When Nb5W5Mo2 [C2/m] is calculated with r²SCAN, the mean net atomic charge of Nb from Bader analysis is 0.59 e, the mean net atomic charge of W from Bader analysis is -0.51 e and the mean net atomic charge of Mo from Bader analysis is -0.21 e. We ran r²SCAN on BaLaSi [Pnma] and found that its saturation magnetic polarisation Js is 0.099 T and its DOS spin polarization at EF is 27 %. When Sr2Tc2Ge2N [C2/m] is calculated with r²SCAN, the ε″ (interband, 0.5 eV) is 27, the ε″ (interband, 0.75 eV) is 18, the ε″ (interband, 1 eV) is 20, the ε″ (interband, 1.25 eV) is 17, the ε″ (interband, 1.5 eV) is 14 and the ε″ (interband, 2 eV) is 15. We ran r²SCAN on Fe4NiGe2 [R-3m] and found that its volume per atom is 12.2 Å³ per atom. We ran r²SCAN on PbSn(AsO4)2 [C2/m] and found that its number of electrons in occupied 2p states per O atom is 5.0 and its occupied O 2p band center relative to the valence band maximum is -2.35 eV. We ran r²SCAN+rVV10 on C3H19NNa2O12P2 [P-1] and found that its O–H nearest-neighbor distance is 0.98 angstrom, its N–H nearest-neighbor distance is 1.03 angstrom, its C–H nearest-neighbor distance is 1.09 angstrom, its C–O nearest-neighbor distance is 1.44 angstrom, its P–O nearest-neighbor distance is 1.49 angstrom and its Na–O nearest-neighbor distance is 2.25 angstrom. When La2Cu3Ge [Fmmm] is calculated with r²SCAN, the La 5d projected DOS at the Fermi level (states/eV per La atom) is 0.98, the La 4f projected DOS at the Fermi level (states/eV per La atom) is 0.091, the Cu 3d projected DOS at the Fermi level (states/eV per Cu atom) is 0.11, the Ge 4s projected DOS at the Fermi level (states/eV per Ge atom) is 0.023 and the Ge 4p projected DOS at the Fermi level (states/eV per Ge atom) is 0.51. When Pd2InTe3 [P-3m1] is calculated with r²SCAN+rVV10, the D(EF) is 0.39 per eV per atom. We ran r²SCAN on Y4CuZn [P4/mmm] and found that its logarithmic volume derivative of the magnetic moment is -1.29 and its K is 54.2 GPa. We ran r²SCAN+U+rVV10 on C14H26Mo2N3NaO17 [P1] and found that its number of electrons in occupied 4d states per Mo atom is 3.7, its occupied Mo 4d band center relative to the valence band maximum is -3.77 eV, its number of electrons in occupied 2p states per C atom is 2.5, its occupied C 2p band center relative to the valence band maximum is -5.65 eV, its number of electrons in occupied 2p states per O atom is 4.7 and its occupied O 2p band center relative to the valence band maximum is -3.69 eV. When Ca2GdO3 [P-3m1] is calculated with r²SCAN, the heat of formation is -3.11 eV per atom. When K2SiAs2 [Ibam] is calculated with r²SCAN+rVV10, the stiffness matrix element C44 is 3.6 GPa, the stiffness matrix element C55 is 12.6 GPa and the stiffness matrix element C66 is 10.9 GPa. When Sr(NH3)2I2 [C2/m] is calculated with HSE06, the calculated energy band gap is 4.93 eV. We ran r²SCAN on ThCr2Si2-type SmIr2Si2 and found that its reflectance at 450 nm is 44 %, its reflectance at 550 nm is 44 %, its reflectance at 633 nm is 49 % and its reflectance at 650 nm is 50 %. When Mg8RhIn5 [I-4] is calculated with r²SCAN, the ε″ (interband, 0.5 eV) is 175, the ε″ (interband, 0.75 eV) is 124, the ε″ (interband, 1 eV) is 81, the ε″ (interband, 1.25 eV) is 50, the ε″ (interband, 1.5 eV) is 34 and the ε″ (interband, 2 eV) is 20. We ran r²SCAN+rVV10 on Ag2InGeSe4 [Pmn21] and found that its volume per atom is 26.6 Å³ per atom. We ran r²SCAN on K4GeO3(NH2)2 [P21/c] and found that its stiffness matrix element C11 is 41.9 GPa, its stiffness matrix element C12 is 21.5 GPa, its stiffness matrix element C13 is 19.8 GPa, its stiffness matrix element C22 is 37.9 GPa, its stiffness matrix element C23 is 14.2 GPa and its stiffness matrix element C33 is 50.6 GPa. When ZrV3O9 [Cc] is calculated with r²SCAN+U, the EFG tensor eigenvalue Vzz for Zr is -1.70 ×10²¹ V/m², the EFG asymmetry (Zr) is 0.48, the absolute value of eQV_zz/h at the zirconium nucleus is 7.24 MHz and the highest NQR transition frequency for Zr is 2.08 MHz. We ran r²SCAN on Sr2Pt4Sn3Si [P-4m2] and found that its mean net atomic charge of Sr from Bader analysis is 1.44 e, its mean net atomic charge of Pt from Bader analysis is -1.25 e, its mean net atomic charge of Sn from Bader analysis is 0.58 e and its mean net atomic charge of Si from Bader analysis is 0.41 e. We ran r²SCAN+U on Cu2Mn3O8 [C2/m] and found that its effective hole mass along a direction tilted 4° from the normal to the b–c plane is 5.4 m_0, its b-axis hole mass mh,b is 8.1 m_0 and its effective mass of holes at 4° to the c-axis is 9.2 m_0. We ran r²SCAN on Rh2TiSn [I4/mmm] and found that its bulk modulus B0 is 203 GPa. When CsCu4S3 [P4/mmm] is calculated with r²SCAN, the σ_abs/V for a small spherical nanoparticle in water at λ = 400–700 nm is 5.1 μm²/μm³ and the σ_abs/V for a small spherical nanoparticle in water at λ = 700–1350 nm is 7.4 μm²/μm³. When C8H5FeNO2S [P-1] is calculated with r²SCAN+rVV10, the EFG tensor eigenvalue Vzz for S is 21.1 ×10²¹ V/m², the EFG asymmetry (S) is 0.88, the absolute value of eQV_zz/h at the sulfur nucleus is 35.4 MHz and the highest NQR transition frequency for S is 19.8 MHz. We ran r²SCAN on La2Pd4AlGe3 [P-4m2] and found that its perceptual lightness L* is 76, its color coordinate a* is -1, its CIE b* is 9 and its C* value in CIELAB color space is 9. We ran r²SCAN+rVV10 shifted to the HSE06 gap on TlI-type SnS and found that its refractive index n along [100] at λ = 589 nm is 5.64, its nb(589 nm) is 4.40 and its refractive index along the c axis at 589 nm is 5.41. Experimentally, SnS (orthorhombic) has a refractive index of 3.6 (single crystal, infrared, extrapolated to zero wavelength, excluding lattice and free-carrier parts, infrared reflection). We ran r²SCAN+rVV10 on C6H4N6O8Pb3 [C2/c] and found that its shear modulus is 11.9 GPa, its elastic modulus is 32.2 GPa, its Poisson's ratio (μ) is 0.35, its theoretical density is 5.08 g/cm³, its K is 32.0 GPa and its universal anisotropy is 2.9. We ran r²SCAN on Mo6Fe3PtN2 [P21] and found that its number of electrons in occupied 2p states per N atom is 4.0 and its mean energy of the filled nitrogen 2p states measured from the Fermi level is -6.48 eV. When AlSiPo [R-3m] is calculated with r²SCAN+rVV10, the EFG tensor eigenvalue Vzz for Al is -3.48 ×10²¹ V/m², the EFG asymmetry (Al) is 0.00, the absolute value of eQV_zz/h at the aluminum nucleus is 12.4 MHz, the highest NQR transition frequency for Al is 3.71 MHz, the EFG tensor eigenvalue Vzz for Si is -2.41 ×10²¹ V/m² and the EFG asymmetry (Si) is 0.00. We ran r²SCAN+U+rVV10 on MgMn4Cr2O12 [C2] and found that its heat of formation is -2.04 eV per atom. We ran r²SCAN on BaPtAg2In4 [R-3m] and found that its σ_abs/V for a small spherical nanoparticle in water at λ = 400–700 nm is 18 μm²/μm³ and its σ_abs/V for a small spherical nanoparticle in water at λ = 700–1350 nm is 4.5 μm²/μm³. We ran r²SCAN on Ca5PtAg2 [Pbam] and found that its bulk resistivity times mean free path along the axis where the product is largest is 30.0 ×10⁻¹⁶ Ω m². We ran r²SCAN on La2ScRh3Sb4 [P-4m2] and found that its number of electrons in occupied 5d states per La atom is 2.1, its mean energy of the filled lanthanum 5d states measured from the Fermi level is -2.49 eV, its number of electrons in occupied 4f states per La atom is 0.2, its mean energy of the filled lanthanum 4f states measured from the Fermi level is -1.58 eV, its number of electrons in occupied 3d states per Sc atom is 1.8 and its mean energy of the filled scandium 3d states measured from the Fermi level is -1.89 eV.